[PBEsol on r2SCAN geometries] W-site K in amorphous W₃₆Si₁₄N₅₀, unweighted average over sites (remark: not checked against measurements; a learned potential made the glass; the glass settled further at some sites; only 1 site gave a value; sites were chosen for an easy hop of the host's atom): activation barrier for a jump into an adjacent vacant W site = 0.42 eV
[PBEsol on r2SCAN geometries] amorphous Ta₄₀W₃₅Si₂₅ with one W atom replaced by V, unweighted average over sites (remark: not checked against measurements; a learned potential made the glass; the electronic state varies in some hops; only 2 sites gave a value; sites were chosen for an easy hop of the host's atom): activation barrier for a jump into an adjacent vacant W site = 1.28 eV, difference in vacancy-mediated diffusion activation energy from W self-diffusion, taken as barrier difference less vacancy binding energy = -0.26 eV